[r²SCAN] Ba4AsI5 (C2/m, No. 12), cell parameters taken from Pb4AsI5 (remark: without LO-TO splitting): ω_max(Γ) = 164 cm^-1
[HSE] HfTe (P-6m2), at 4 GPa: DOS within ~0.2 eV of EF = 0.081 states/eV per atom
[BLYP] RbKMgGeO4 (I-4, No. 82): hole effective mass (harmonic mean over directions) = 2.799 m_0
[GGA-PBEsol] Mg3Pt2Au (P4/mmm) (remark: without LO-TO splitting): ω_max(Γ) = 317 cm^-1
[SevenNet-0 (machine-learned potential)] Zr2CoGe (zirconium cobalt germanide) (P21/m, No. 11): formation energy from the elements = -0.6 eV atom⁻¹
[r²SCAN] K3O4Br (I4/mmm, No. 139): DOS within ~0.2 eV of EF = 1.597 states/eV per atom
[HSE] ordered Co5Si0.5Ge0.5 (C2/m, No. 12): formation energy from the elements = -0.3 eV atom⁻¹
[r²SCAN] cubic perovskite CaFeO3 (remark: without LO-TO splitting): ω_max(Γ) = 626 cm^-1
[GGA-PBEsol] Ta4TiC2N3 (P3m1) (remark: without LO-TO splitting): ω_max(Γ) = 688 cm^-1
[r²SCAN] MgCdZn2Te3S (Cm, No. 8): formation energy from the elements = -0.7 eV atom⁻¹
[r²SCAN] Si2CGe (R3m, No. 160): lowest zone-centre optic mode frequency (negative when imaginary) = 75.41 cm^-1
[GGA-PBEsol] BePb4SSe4 (R3m, No. 160): formation energy from the elements = -0.3 eV atom⁻¹
[Stillinger-Weber (force field)] Zn4SSeTe2 (P-42m, No. 111): lowest zone-centre optic mode frequency (negative when imaginary) = 93.25 cm^-1
[PBEsol+SOC] Zr-In-Al compound ZrIn2Al (I4/mmm, No. 139) (remark: doubtful: it includes the strain energy of another functional's geometry): formation energy from the elements = -0.3 eV atom⁻¹
[PBE0] ordered Sc0.5Al0.5N (I41/amd, No. 141), +0.75% (001) biaxial strain: calculated minimum direct band gap = 2.850 eV
[r²SCAN] Sr2Zn3Ge (strontium zinc germanide) (Pmm2, No. 25): DOS within ~0.2 eV of EF = 0.475 states/eV per atom, direction-averaged Drude plasma frequency = 4.000 eV, direction-averaged ρλ = 19.25 10⁻¹⁶ Ω m²
[HSE] LaGaSe2 (lanthanum gallium selenide) (P21, No. 4), pressurized to 1 GPa: average volume per atom = 25 Å³/atom
[PET-OMat-S (machine-learned potential)] Ca-Ag-In compound Ca2Ag3In (Cm, No. 8): average volume per atom = 25 Å³/atom
[SCAN] ordered GaTe0.5Se0.5 (R3m, No. 160) (remark: doubtful: it includes the strain energy of another functional's geometry): formation energy from the elements = -0.5 eV atom⁻¹
[PBEsol+D3] Na2PbCdCl6 (sodium lead cadmium chloride) (R3, No. 146), uniaxial [1-100] strain of +1.5%: average volume per atom = 25 Å³/atom
[r2SCAN+D3(BJ)-ATM] tetragonal YNbO4 (I41/a) (remark: doubtful: it includes the strain energy of another functional's geometry): formation energy from the elements = -3.5 eV atom⁻¹
[r²SCAN] Cu-Ag compound Cu3Ag (Cmmm, No. 65): DOS within ~0.2 eV of EF = 0.283 states/eV per atom, mean Fermi speed = 10.30 10⁵ m/s
[GGA-PBEsol] CaCd7O8 (calcium cadmium oxide) (P3m1, No. 156): Hill shear modulus = 15.73 GPa, Young's modulus (Voigt–Reuss–Hill average) = 44.72 GPa, stiffness matrix element C11 = 135.7 GPa, stiffness matrix element C12 = 102.8 GPa, stiffness matrix element C13 = 88.63 GPa
[LDA] CaBi2 (Cmcm): lowest zone-centre optic mode frequency (negative when imaginary) = 30.43 cm^-1